Computed values

crystal  symmetry  case  functional  remark  result
GeTiV  P4/nmm  (001) slab, 14.0 Å film  r2SCAN  -  surface energy 1.93 J m⁻²
Au2Zn3  Fdd2  (100) surface, 6.9 Å film  AM05  -  work function 4.57 eV
IrPdGe  P4/nmm  (100) surface, 3.8 Å film  WC  -  electronic density of states near the Fermi level (within about 0.2 eV) 1.032 states/eV per atom
HgS3Se3Zn5  Pm  neutral sulfur-on-selenium antisite (S_Se) (site 3 of 3), 24-atom cell, from the pure elements  PBEsol  -  formation energy E_f -0.25 eV
IrSi  P21/c  (100) slab, 8.4 Å film  r²SCAN+rVV10  doubtful: it includes the strain energy of another functional's geometry  surface energy 2.03 J m⁻²
SrZn2  -  slab model of the (10-11) surface, about 14 Å thick, with Ba for the outermost Sr  PBEsol  -  nearest-neighbor distance averaged over all atoms 2.792 Å; vertical height h between the lowest and highest atoms 12.26 Å; nearest-neighbor distance between a substituted site and the rest of the film 3.299 Å
TaCo2Ni  I-4m2  -  OFR2  doubtful: it includes the strain energy of another functional's geometry  ΔH_f -0.23 eV per atom
WMoC  Pca21  (100) surface, 12.1 Å film  BLYP  -  calculated energy gap 0.00 eV
BaHg2  Imma  (110) slab, 6.5 Å film  HSE06  doubtful: it includes the strain energy of another functional's geometry  surface energy 0.52 J m⁻²
Ag6AlMg  P-6m2  neutral vacancy on the silver sublattice (V_Ag) (site 2 of 2), 24-atom cell, from the pure elements  PBEsol  -  formation energy E_f 0.96 eV
Bi3S3Se  P21/m  (010) slab, 5.7 Å film  PBEsol  -  calculated energy gap 0.00 eV
Mo2V7  C2/m  (100) slab, 13.5 Å film  r2SCAN  -  calculated energy gap 0.00 eV
CoGe2Zr3  Pnma  (100) slab, 5.3 Å film  PBEsol  -  electronic density of states near the Fermi level (within about 0.2 eV) 1.020 states/eV per atom
Ac4Cl5Co  Immm  (100) slab, 6.0 Å film  r2SCAN  -  work function 2.51 eV
CInNbTa  P-6m2  (11-20) slab, 4.7 Å film  r2SCAN  -  work function 3.77 eV
TaW4Mo  P21/m  neutral W vacancy (next to 3 Mo and 5 W), 24-atom cell  rev-vdW-DF2  -  electronic density of states near the Fermi level (within about 0.4 eV) 0.615 states/eV per atom
GeSc2Te  R-3m  antimony dopant on a tellurium site (Sb_Te), 1 in 7  AM05  doubtful: it includes the strain energy of another functional's geometry  ΔE_sub 1.06 eV
Ta2Co2AlSb  I-42d  -  r²SCAN+rVV10  doubtful: it includes the strain energy of another functional's geometry  ΔH_f -0.35 eV per atom
HfMoZnZr  P4mm  (110) slab, 11.9 Å film  HSE06  -  electronic density of states near the Fermi level (within about 0.2 eV) 0.788 states/eV per atom
NbRu2V  P4/mmm  -  HSE12s  -  electronic density of states near the Fermi level (within about 0.4 eV) 0.620 states/eV per atom
B2C8CuN8  C2/m  -  PBEsol+D3  -  highest spin moment of any atom 0.655 μB
Ag3CuNb4O12  P1  -  SG4  -  calculated energy gap 0.73 eV
hexagonal Sb2Te  P-3m1  Sn substituting for Sb (site 1 of 3), 1 in 24  HISS  -  electronic density of states near the Fermi level (within about 0.4 eV) 0.119 states/eV per atom
SSb6Te8  Cm  -  r²SCAN+D3(BJ)  -  calculated energy gap 0.49 eV